Within PET-OMat-S (machine-learned potential), tetragonal Zr2SrBaO6 [#123] is found to have a volume of 14.9 Å³/atom.
Fe5Pt3Ni2 [P4/mmm] (-4.5% biaxial strain in the (100) plane, other dimensions held) was studied in DFT (PBEsol) (remark: doubtful), where its energy relative to the unstrained cell equals 98.71 meV/atom.
ZrNbCN [Pmm2] was studied in DFT (PBE), where its density equals 7.193 g/cm³, its mean distance to the nearest neighbour equals 2.259 Å, its lattice constant a equals 2.891 Å, its lattice constant b equals 3.110 Å, its lattice constant c equals 5.396 Å and its mean distance from the Zr site to its 6 nearest neighbours equals 2.353 Å.
orthorhombic NiPt2Co [#25] was studied in EAM (force field), where its volume equals 12.8 Å³/atom.
cubic KGeI3 [#221] was studied in WC, where its calculated band gap equals 0.38 eV.
Within MACE-MPA-0 (machine-learned potential), orthorhombic Al4Cu2Co3Ti3 [#21] (remark: without LO-TO splitting) is found to have a highest zone-center phonon frequency of 421 cm-1.
Within CHGNet 0.3.0 (machine-learned potential), cubic Cu3Ti4YO12 [#204] (-0.8% uniaxial strain along [111]) is found to have a volume of 10.4 Å³/atom.
BaPbTi2O6 [P4/mmm] (on the lattice of BaPbSn2O6) was studied in r2SCAN+rVV10 (remark: doubtful), where its hole mass (harmonic mean over directions) equals 1.573 m_e.